DFT results

1. CaAu2Se4 [#88], 1 GPa: HSE06 calculated band gap 0.78 eV
2. NbSTe [Cm], at 1.5 GPa: rVV10 (remark: doubtful: the average over energy may be far from the value at the Fermi level itself, and can even change the other way) density of states within about 0.4 eV of the Fermi level 0.727 states/eV per atom
3. CaSc2HfO6 [#123]: MACE-MPA-0+D3(BJ) (machine-learned potential) lowest optical phonon at the zone centre (negative if imaginary) -257.5 cm⁻¹
4. C3H9Br2ITe [#15]: HSE06 calculated smallest direct gap 3.324 eV